Computed values

PBEsol at r2SCAN's lattice gives the (B_Si + V_Si) complex in Si-I (charge -1, C3v symmetry, local vibrational mode: the only one, 2-fold degenerate) (remark: the ground state's spin is unsure) a harmonic vibrational frequency (64-site supercell) of 686 1/cm.
RPBE at r2SCAN's lattice gives the (C_O + Zr_Hf) complex in monoclinic HfO2 (P2_1/c) (charge +4, at a 3-fold site of O, C1 symmetry, local vibrational mode: the highest of 3, mainly a stretch of O-C) (remark: its lab check passed, but had no case like this) a mode frequency (harmonic) of 1274 1/cm.
r2SCAN+rVV10 gives the band of the symmetric C-H stretch of CH2 bonded to two C (one mode per cell) at the reacting site after the step O-H* + Si(nPr)(OMe)3 → O-Si(nPr)(OMe)2* + MeOH on α-cristobalite SiO2(101) with 4.9 single silanols per nm² (1.6 nm² cell) (remark: such values missed their lab check in r2SCAN+rVV10; the product may have lower forms) a harmonic normal-mode frequency of 3020 1/cm, an anharmonic frequency (Morse estimate) of 2892 1/cm and a harmonic frequency with H replaced by D of 2198 1/cm.
r2SCAN gives Mg on Si's site next to P on Si's site in beta-Si3N4 (P63/m) (charge -1, C1 symmetry, local vibrational mode: the 3rd highest of 4 found about its light atoms, in a phonon gap) (remark: its lab check passed, but had no case like this; further local modes may be missing) a mode frequency (harmonic) of 823 1/cm.
ωB97X-D3(BJ) predicts that gaseous OsOCl⁻ (singlet, anion of: chlorooxoosmium) has a harmonic vibrational wavenumber (mode 1 of 4, in increasing order) of 49 1/cm, a harmonic vibrational wavenumber (mode 2 of 4, in increasing order) of 52 1/cm, a harmonic vibrational wavenumber (mode 3 of 4, in increasing order) of 331 1/cm and a harmonic vibrational wavenumber (mode 4 of 4, in increasing order) of 954 1/cm.